At the HSE06@PBE level, wurtzite BeO (P63mc) (-0.5% biaxial strain in the (0001) plane) shows a computed minimum direct energy gap of 9.630 eV. Experiment gives unstrained BeO (P63mc) a band gap of 10.6 eV.

At the GGA-PBEsol level, TiW2 (P-3m1, No. 164) shows a DOS near E_F (about ±0.2 eV) of 1.043 states/eV per atom, an average v_F of 3.796 10⁵ m/s, a Hill shear modulus of 87.57 GPa, a VRH Young's modulus of 234.6 GPa, an elastic tensor component C11 of 354.5 GPa and an elastic tensor component C12 of 191.6 GPa.

At the GGA-PBE level, potassium fluoride (Fm-3m, No. 225) shows a CBM effective mass of 0.55 m_e.

According to GGA-PBEsol, anatase titanium dioxide (at p = 4.5 GPa) has a lattice constant a of 3.761 Å, a lattice parameter c of 9.395 Å, a crystal density of 3.992 g/cm^3, a mean nearest-neighbour distance of 1.918 Å, a minimum first-shell coordination distance d_min of O of 1.918 Å and a longest O–X distance (X = first-shell neighbor) of 1.971 Å. As measured, TiO2 (anatase, I41/amd) at ambient pressure has a = 3.78, c = 9.51 Å (single crystal) and a density of 3.894 g/cm³ (298 K).